{"formula": "GeSb2Se4", "case": "neutral vacancy on the Sb sublattice (V(Sb)) (site 2 of 2) in a sheet, 28-site supercell, all Δμ = 0 relative to the elemental phases", "xc": "SevenNet-0 (machine-learned potential)", "remark": "doubtful: it includes the strain energy of another functional's geometry", "energy of formation [eV]": 0.6}
{"formula": "CdI2-type HfS2", "case": "neutral S self-interstitial (S(i)), biaxially strained by -3% in the (0001) plane, supercell of 27 atoms, hafnium-rich", "xc": "PBE+D3(BJ)", "energy of formation [eV]": 4.6}
{"formula": "MoWTa2S8", "sg": "Pmm2, No. 25", "case": "neutral vacancy on the Ta sublattice (V(Ta)) (site 2 of 2), 24-site supercell, all Δμ = 0 relative to the elemental phases", "xc": "PBE+D3(BJ)", "energy of formation [eV]": 6.7}
{"formula": "SnPb4S5", "sg": "Immm, No. 71", "case": "neutral vacancy on the S sublattice (V(S)) (site 3 of 3), 30-site supercell, all Δμ = 0 relative to the elemental phases", "xc": "PET-OMat-S (machine-learned potential)", "energy of formation [eV]": 2.1}
{"formula": "Al3ScO6", "sg": "P-3m1, No. 164", "case": "neutral Sc antisite on the Al site (Sc(Al)) (5-fold site), 40-site supercell, all Δμ = 0 relative to the elemental phases", "xc": "PBE", "remark": "doubtful: it includes the strain energy of another functional's geometry", "energy of formation [eV]": 0.0}
{"formula": "calcite-type InBO3", "sg": "R-3c, No. 167", "case": "neutral vacancy on the O sublattice (V(O)), 40-site supercell, all Δμ = 0 relative to the elemental phases", "xc": "r²SCAN", "energy of formation [eV]": 5.9}
{"formula": "AlGaN2", "sg": "P3m1, No. 156", "case": "neutral vacancy on the Ga sublattice (V(Ga)), 36-site supercell, all Δμ = 0 relative to the elemental phases", "xc": "PBE", "remark": "doubtful: it includes the strain energy of another functional's geometry", "energy of formation [eV]": 7.1}
{"formula": "HfReSi", "sg": "P31m", "case": "neutral Si vacancy (9-fold site), 27-atom cell, from the pure elements", "xc": "PET-OMAD-S (machine-learned potential)", "energy of formation [eV]": 3.8}